DFT results

## YNi₂Al₃ [P6/mmm, No. 191], Si_Al (site 1 of 2), on 1 of 18 sublattice sites
r²SCAN-L results
DOS within ~0.4 eV of EF: 0.458 states/eV per atom

## NbO [Pm3̄m, No. 221], Rh_Nb, 16.7% Rh substitution
DFT (PBEsol) results
DOS within ~0.4 eV of EF: 0.380 states/eV per atom

## MgPt₅As [P4/mmm, No. 123], Ag_Mg, on 1 of 4 sublattice sites
rSCAN results
remark: doubtful: it includes the strain energy of another functional's geometry
substitution energy E_sub: 3.04 eV

## ordered LaCd₀.₅Zn₀.₅AsO [P4̄m2, No. 115], neutral As_Zn, 32-atom cell, μi = μi(pure element)
r²SCAN+D3(BJ)-ATM results
remark: doubtful: it includes the strain energy of another functional's geometry
defect formation energy: 2.52 eV

## Cs₂TcBr₄I₂ [I4/mmm, No. 139]
rev-vdW-DF2 results
DOS within ~0.2 eV of EF: 1.443 states/eV per atom

## La₃YO₆ [P6̄m2, No. 187], neutral V_La (site 2 of 3), simulation box of 30 atoms
DFT (r2SCAN) results
mean radial shift ⟨Δr⟩ of the defect's first neighbours (negative if inward): 0.216 angstrom
maximum displacement of a host atom from its unrelaxed position: 0.316 angstrom

## SrCoRuGe₂ [I4̄m2, No. 119]
PET-OMat-S (machine-learned potential) results
wavenumber of the lowest-lying optical phonon at the Brillouin zone centre (negative if imaginary): 121.5 1/cm

## TiV₄Mo₃ [P4/mmm, No. 123]
DFT (r2SCAN) results
DOS within ~0.4 eV of EF: 1.210 states/eV per atom

## Pt₄ZnAl₃ [I4/mmm, No. 139], (100)-oriented surface, thickness t = 10.0 Å
DFT (r2SCAN) results
remark: doubtful
DOS within ~0.2 eV of EF: 0.343 states/eV per atom

## CdHg₅S₂Se₄ [P1, No. 1]
BLYP results
remark: doubtful: it includes the strain energy of another functional's geometry
mixing enthalpy with respect to Cc Cd₃SSe₂ and Cc Hg₃SSe₂: 0.996 meV per atom

## Mo3RbS3 [P6_3/m], substitutional potassium on the rubidium site, substitution level 1/4
BEEF-vdW results
calculated ε(lowest unoccupied) − ε(highest occupied): 0.000 eV

## LaRhIn2 [Cmcm], Ru substituting for Rh, 1 in 8
DFT (PBEsol) results
substitution energy E_sub: 0.94 eV

## Al5P2As2Sb [Cm], (010) surface, 8.0 Å film
optB86b-vdW results
calculated band gap: 1.13 eV

## Ba₂MgO₃ [C2/c, No. 15]
hybrid DFT (HSE06) results
calculated Eg^dir: 5.112 eV

## CaZnAs [C2/m, No. 12], (010)-oriented surface, thickness t = 6.3 Å
HSE12s results
calculated band gap: 0.53 eV

## Zr₃CoSi₂ [Pnma, No. 62]
r²SCAN+rVV10 results
DOS within ~0.4 eV of EF: 0.647 states/eV per atom

## AlAsSiS [P3m1, No. 156], two-dimensional structure, 2L
r²SCAN+D4+SOC results
calculated Eg^dir: 2.078 eV

## MgCd4O5 [I4/m]
HSE12 results
calculated Eg^dir: 3.070 eV

## Nb4W3Mo2 [P-3m1], (10-10) surface, 15.6 Å film
DFT (r2SCAN) results
average nearest-neighbor distance: 2.685 angstrom
film thickness measured between the outermost atomic centers: 14.18 angstrom
shortest interatomic distance d_min: 2.514 angstrom

## Cu₂TeCl₆ [R3̄, No. 148], two-dimensional structure, 2L
rev-vdW-DF2 results
conduction band minimum below the vacuum level: 4.65 eV

## La₂NiGa₈ [Cmmm, No. 65], Al_Ga (site 2 of 3), on 1 of 24 sublattice sites
DFT (r2SCAN) results
remark: doubtful: the cells may differ in a second way, such as a distortion that only some of them made, so their differences needn't come from the stated change
substitution energy E_sub: 0.17 eV

## YNiAs [Cmcm, No. 63]
SevenNet-l3i5 (machine-learned potential) results
compression modulus: 109 GPa

## CdSiP₂ [I4̄2d, No. 122], Mn_Cd, on 1 of 10 sublattice sites
DFT (PBEsol) results
substitution energy E_sub: 0.55 eV

## ordered InSbSe₀.₅Te₂.₅ [Cm, No. 8], neutral Inᵢ, simulation box of 30 atoms
r²SCAN+D3(BJ) results
maximum displacement of a host atom from its unrelaxed position: 0.362 angstrom

## Zr4TaC4 [I4/m], (100) surface, 10.9 Å film
hybrid DFT (HSE06) results
calculated band gap: 0.00 eV

## cubic Cu₃N, Sb_Cu, on 1 of 24 sublattice sites
hybrid DFT (HSE06) results
calculated ε(lowest unoccupied) − ε(highest occupied): 0.000 eV

## TiAl₂ [I4₁/amd, No. 141], Co_Al (next to 8 Al and 4 Ti), on 1 of 16 sublattice sites
hybrid DFT (HSE06) results
DOS within ~0.4 eV of EF: 0.342 states/eV per atom

## Ti₄AgZn [P4/mmm, No. 123]
DFT (r2SCAN) results
volume per atom: 16.6 A^3/atom

## ordered Mg₀.₂₅Cd₀.₂₅Zn₀.₅Te [I4̄, No. 82], Ag_Zn (site 1 of 2), on 1 of 8 sublattice sites
DFT (r2SCAN) results
unit cell dimension a: 6.307 angstrom
unit-cell edge length c: 12.71 angstrom
⟨dNN⟩ (dopant site, 4-fold coordination): 2.767 angstrom
volume change per atom: 0.588 %

## Pt₂CuAl [I4/mmm, No. 139], neutral V_Pt, simulation box of 32 atoms
r²SCAN+SOC results
DOS within ~0.4 eV of EF: 0.258 states/eV per atom

## Hf₂Nb₂CN₃ [P2/m, No. 10], (110)-oriented surface, thickness t = 8.0 Å
DFT (r2SCAN) results
average nearest-neighbor distance: 2.159 angstrom
film thickness measured between the outermost atomic centers: 6.811 angstrom
shortest interatomic distance d_min: 2.101 angstrom

## RaIrPtSe2O4 [C2]
DFT (r2SCAN) results
E_form: -0.91 eV atom⁻¹